Task: estimate the DFT-PBEsol result for TiHfCs2Br6 in P-3m1 (remark: doubtful: the cell and its end members may not have kept one structure).
Answer: alloy formation enthalpy from the P63/mmc parent compounds CsTiBr3 and CsHfBr3 -11.29 meV atom⁻¹